DFT results

## LiTaTeO6 (P-31c)
r2SCAN results
ρ: 6.14 g/cc
energy relative to competing phases: 86 meV atom⁻¹
atomization energy per atom: 5.20 eV/atom

## Mg<sub>4</sub>HfSn<sub>4</sub>GeF<sub>30</sub> (P1)
r2SCAN results
ρ: 4.15 g/cc
energy relative to competing phases: 37 meV atom⁻¹
atomization energy per atom: 4.60 eV/atom

## terbium sesquiselenide (Fddd)
HSE06 results
remark: 4f levels left out
computed smallest direct band-gap energy E<sub>g</sub>,dir: 2.10 eV

## HfNb<sub>4</sub>C<sub>3</sub>NH(103) slab (Cm)
r2SCAN results
r2SCAN E<sub>ads</sub>(NH<sub>3</sub>, molecular): -1.23 eV

## ScRu2B2 (Fddd), (011) surface
r2SCAN results
electron work function: 3.47 eV

## Ag<sub>3</sub>Sc<sub>2</sub>V<sub>3</sub>O<sub>12</sub>(110) slab (Ia-3d)
r2SCAN results
VBM depth below vacuum: 5.59 eV

## Ta<sub>6</sub>NbPdSe(001) slab (P4/nmm)
rev-vdW-DF2 results
electron work function: 4.02 eV

## CuPSe (Pnma)
HSEsol results
average volume per atom: 18.9 Å³ per atom

## Na<sub>3</sub>Dy<sub>4</sub>CuPd<sub>24</sub>O<sub>32</sub> (R3)
HSE06 results
remark: 4f levels left out
computed E<sub>g</sub>: 0.47 eV

## Ag<sub>8</sub>Al<sub>7</sub>TcF<sub>32</sub> (P-1)
r2SCAN results
formation enthalpy: -2.82 eV/atom

## SrNdAlGeO<sub>6</sub>(11-2) slab (P2<sub>1</sub>/m)
r2SCAN results
specific surface energy: 1.51 J/m2

## Ba2HfTaO6 (Fm-3m), (110) surface
r2SCAN results
specific surface energy: 1.46 J/m2

## NaSc28As24Te8 (P-3m1)
r2SCAN+rVV10 results
magnetic moment: 0.00 μ_B/atom

## SrTi4(PO4)6 (R-3), neutral O vacancy, O-rich
r2SCAN+U results
formation enthalpy: 4.84 eV

## Tl<sub>4</sub>Au<sub>6</sub>Se<sub>5</sub> (P31m)
r2SCAN+rVV10 results
average volume per atom: 27.4 Å³ per atom

## CuAu-type NiPt
r2SCAN results
average volume per atom: 13.1 Å³ per atom

## Ra<sub>2</sub>Zr<sub>6</sub>N<sub>9</sub>(100) slab (P-1)
r2SCAN results
specific surface energy: 0.33 J/m2

## Cs<sub>3</sub>GdSc<sub>2</sub>O<sub>6</sub> (C2/m)
r2SCAN results
bulk elastic modulus: 95 GPa

## Pd<sub>3</sub>Pt<sub>5</sub>Au<sub>4</sub>(001) slab (P4/mmm)
r2SCAN results
r2SCAN-calculated oxygen adsorption energy ΔE_O: 2.13 eV
ΔE<sub>ads</sub>(OOH) at the r²SCAN level: 4.02 eV
difference in adsorption energy (O minus OOH) at the r2SCAN level: -1.89 eV

## Sr<sub>2</sub>YS<sub>3</sub> (P6<sub>3</sub>/mmc)
r2SCAN+rVV10 results
ρ: 4.02 g/cc
energy relative to competing phases: 70 meV atom⁻¹
atomization energy per atom: 5.27 eV/atom

## MoB2O6 (P-1)
r2SCAN results
formation enthalpy: -2.27 eV/atom

## Ag8Ir8O27 (P-4m2)
r2SCAN results
elastic shear modulus: 82 GPa
Young's modulus of elasticity: 209 GPa

## KScTe<sub>2</sub> (P6<sub>3</sub>/mmc)
HSE06 results
computed smallest direct band-gap energy E<sub>g</sub>,dir: 2.28 eV
computed SOC-corrected band gap: 1.31 eV

## Sr<sub>3</sub>Ag<sub>5</sub>S<sub>6</sub> (P31m)
r2SCAN results
elastic shear modulus: 20 GPa
Young's modulus of elasticity: 53 GPa